formula, space group, case, method, remark, result
monoclinic HfO2, P21/c, "Ru at an interstitial site (Ru_i), charge +2, spin 1, about Ci symmetry, nucleus: O with 4 Hf at 2.18 to 2.29 Å, 2.64 Å from the atom with the most spin, mean of 2 alike", hybrid DFT (HSE06), the ground state is unsure, Fermi contact hyperfine coupling a_iso of ¹⁷O -21.5 MHz; ¹⁷O anisotropic hfi parameter (A∥ − a)/2 -5.03 MHz; spin density integrated over the atom's Voronoi cell 0.067 electrons; s-orbital spin population in the atom's PAW sphere 0.005 electrons; N_p↑ − N_p↓ in the atom's PAW sphere 0.048 electrons
the gas-phase dissociative ionization e⁻ + SbH2Cl → SbHCl⁺ + H + 2 e⁻, -, -, B2GP-PLYP-D3(BJ)//ωB97X-D3(BJ), not checked against measurements, thermochemical threshold E_th(0 K) 11.04 eV
"thermal ALD of IrAl on Al/Ir-terminated IrAl(110) from Ir(Me-amd)(CO)2, then Al(CH3)2Cl, then H2", -, "doses: 10 Pa for 2 s then 100 Pa for 10 s then 100 Pa for 10 s, with 5 s purges, Me-amd: N,N'-dimethylacetamidinate", a mean-field microkinetic model on r²SCAN+rVV10//rev-vdW-DF2 (worse than guessing on published processes), "this model missed its lab check; growth from the precursor alone may be false; the precursor already loosens a ligand as it lands; the model has no sink for the precursor's carbon, so any that stays limits growth; no growth of IrAl, with solid Al2O3 favoured; that may be false, as this functional puts deposition too far uphill; not yet steady", net Al loading per cycle at T = 100 °C 0.00 atoms/nm²; net Ir loading per cycle at T = 100 °C 0.016 atoms/nm²
"free-standing ZrO2 slab (parent phase: tetragonal P42/nmc, orientation: (112), cation layers: 8)", -, "indexed on a 3.6 × 3.6 × 5.2 Å cell, at -3% biaxial strain, bare", HSE06 on r²SCAN+rVV10 geometries, not checked against measurements; it may have no barrier to the lower form; only metastable; the k-mesh can miss a band edge, ionisation potential averaged over the two faces 6.67 eV; χ (mean of both faces) 2.11 eV; computed bandgap (counting any surface states) 4.56 eV